RuPdP (#216) | MACE-MPA-0 (machine-learned potential) | speed of sound (longitudinal, polycrystalline): 5.704 km s⁻¹ | polycrystalline transverse sound velocity: 2.689 km s⁻¹ | θ_D from elastic constants: 368.3 K
Be3HgS4 (P-43m) | MACE-MPA-0 (machine-learned potential) | speed of sound (longitudinal, polycrystalline): 5.297 km s⁻¹ | polycrystalline transverse sound velocity: 2.903 km s⁻¹ | θ_D from elastic constants: 374.2 K
Cr₃Co (#63) | PBEsol (remark: doubtful) | speed of sound (longitudinal, polycrystalline): 7.134 km s⁻¹ | polycrystalline transverse sound velocity: 3.910 km s⁻¹ | θ_D from elastic constants: 581.7 K
MgCo₂As₂ (#69) | PBEsol | speed of sound (longitudinal, polycrystalline): 5.003 km s⁻¹ | polycrystalline transverse sound velocity: 2.217 km s⁻¹ | θ_D from elastic constants: 303.6 K
V₂Ti₂O₇ (#12) | PBEsol | speed of sound (longitudinal, polycrystalline): 7.122 km s⁻¹ | polycrystalline transverse sound velocity: 3.469 km s⁻¹ | θ_D from elastic constants: 508.2 K
Ti₃V₃Pt₂ (#155) | PBEsol | speed of sound (longitudinal, polycrystalline): 5.916 km s⁻¹ | polycrystalline transverse sound velocity: 3.263 km s⁻¹ | θ_D from elastic constants: 445.2 K
Al₆N₄AsP (#8) | PBEsol | speed of sound (longitudinal, polycrystalline): 8.582 km s⁻¹ | polycrystalline transverse sound velocity: 4.750 km s⁻¹ | θ_D from elastic constants: 666.4 K
LiBa₂RuO₆ (#225) | PBEsol (remark: doubtful) | speed of sound (longitudinal, polycrystalline): 5.109 km s⁻¹ | polycrystalline transverse sound velocity: 2.821 km s⁻¹ | θ_D from elastic constants: 400.9 K
GdPd₂Ga₂Si (#65) | HSE06 | speed of sound (longitudinal, polycrystalline): 4.983 km s⁻¹ | polycrystalline transverse sound velocity: 2.756 km s⁻¹ | θ_D from elastic constants: 354.9 K
BaCa₃Co₂Na₂N₂ (#69) | PBEsol | speed of sound (longitudinal, polycrystalline): 5.063 km s⁻¹ | polycrystalline transverse sound velocity: 2.843 km s⁻¹ | θ_D from elastic constants: 346.1 K
Ti2CrCN2 (Immm) | PBEsol | speed of sound (longitudinal, polycrystalline): 9.526 km s⁻¹ | polycrystalline transverse sound velocity: 5.689 km s⁻¹ | θ_D from elastic constants: 896.5 K
RhPtGe (F-43m) | PET-OMat-S (machine-learned potential) | speed of sound (longitudinal, polycrystalline): 4.577 km s⁻¹ | polycrystalline transverse sound velocity: 2.285 km s⁻¹ | θ_D from elastic constants: 301.1 K
plutonium monoselenide (PuSe) (#225) | r²SCAN (remark: doubtful) | speed of sound (longitudinal, polycrystalline): 3.298 km s⁻¹ | polycrystalline transverse sound velocity: 1.938 km s⁻¹ | θ_D from elastic constants: 215.4 K
NaSr₄B₃N₆ (#229) | HSE06 | speed of sound (longitudinal, polycrystalline): 5.965 km s⁻¹ | polycrystalline transverse sound velocity: 3.383 km s⁻¹ | θ_D from elastic constants: 451.2 K
Au3TaSe4 (P-43m) | HSE06 | speed of sound (longitudinal, polycrystalline): 2.600 km s⁻¹ | polycrystalline transverse sound velocity: 1.455 km s⁻¹ | θ_D from elastic constants: 157.7 K
NaLi₂Rh₃S₆ (#148) | AM05 | speed of sound (longitudinal, polycrystalline): 5.250 km s⁻¹ | polycrystalline transverse sound velocity: 2.921 km s⁻¹ | θ_D from elastic constants: 380.9 K
AgAl₂In₃Se₈ (#81) | PBEsol | speed of sound (longitudinal, polycrystalline): 3.290 km s⁻¹ | polycrystalline transverse sound velocity: 1.794 km s⁻¹ | θ_D from elastic constants: 200.7 K
In₄B₄P₂Sb₃As₃ (#42) | PET-OMAD-S (machine-learned potential) | speed of sound (longitudinal, polycrystalline): 4.737 km s⁻¹ | polycrystalline transverse sound velocity: 2.534 km s⁻¹ | θ_D from elastic constants: 303.7 K
Ga₂Al₃AsSb₄ (#8) | PBEsol | speed of sound (longitudinal, polycrystalline): 4.551 km s⁻¹ | polycrystalline transverse sound velocity: 2.582 km s⁻¹ | θ_D from elastic constants: 282.7 K
cubic spinel cadmium indate | PBEsol | speed of sound (longitudinal, polycrystalline): 5.388 km s⁻¹ | polycrystalline transverse sound velocity: 2.557 km s⁻¹ | θ_D from elastic constants: 356.5 K
MgTe (Fm-3m) | HSE06 | speed of sound (longitudinal, polycrystalline): 4.441 km s⁻¹ | polycrystalline transverse sound velocity: 2.636 km s⁻¹ | θ_D from elastic constants: 293.2 K
FeCo3Pd3 (Imm2) | PBEsol | speed of sound (longitudinal, polycrystalline): 5.571 km s⁻¹ | polycrystalline transverse sound velocity: 2.861 km s⁻¹ | θ_D from elastic constants: 410.8 K
Rh₆NiAl₅ (#65) | PBEsol | speed of sound (longitudinal, polycrystalline): 6.393 km s⁻¹ | polycrystalline transverse sound velocity: 3.449 km s⁻¹ | θ_D from elastic constants: 488.0 K
Ti4Fe2As3 (Amm2) | PBEsol | speed of sound (longitudinal, polycrystalline): 6.178 km s⁻¹ | polycrystalline transverse sound velocity: 3.256 km s⁻¹ | θ_D from elastic constants: 450.3 K
La₆C₂BiSb (#225) | PBEsol | speed of sound (longitudinal, polycrystalline): 4.080 km s⁻¹ | polycrystalline transverse sound velocity: 2.353 km s⁻¹ | θ_D from elastic constants: 259.1 K
Mn2PtCu (F222) | PBEsol (remark: not the ground state) | speed of sound (longitudinal, polycrystalline): 4.620 km s⁻¹ | polycrystalline transverse sound velocity: 2.409 km s⁻¹ | θ_D from elastic constants: 338.6 K
V₆Cr₃MoAl₂ (#107) | PBEsol | speed of sound (longitudinal, polycrystalline): 6.715 km s⁻¹ | polycrystalline transverse sound velocity: 3.335 km s⁻¹ | θ_D from elastic constants: 473.7 K
Cr₂CuAgSbS₆ (#5) | r²SCAN | speed of sound (longitudinal, polycrystalline): 4.400 km s⁻¹ | polycrystalline transverse sound velocity: 1.950 km s⁻¹ | θ_D from elastic constants: 233.6 K
Co₂Ni₃Al₂ (#12) | PBEsol | speed of sound (longitudinal, polycrystalline): 6.293 km s⁻¹ | polycrystalline transverse sound velocity: 3.207 km s⁻¹ | θ_D from elastic constants: 479.5 K
EuFe₂Si₂ (#139) | PBEsol (remark: doubtful) | speed of sound (longitudinal, polycrystalline): 5.520 km s⁻¹ | polycrystalline transverse sound velocity: 3.229 km s⁻¹ | θ_D from elastic constants: 431.7 K
IrRhGa8Al2 (I422) | HSE06 | speed of sound (longitudinal, polycrystalline): 4.538 km s⁻¹ | polycrystalline transverse sound velocity: 2.236 km s⁻¹ | θ_D from elastic constants: 292.9 K
ScHfRuCo (#216) | MACE-MPA-0 (machine-learned potential) | speed of sound (longitudinal, polycrystalline): 5.096 km s⁻¹ | polycrystalline transverse sound velocity: 2.775 km s⁻¹ | θ_D from elastic constants: 364.9 K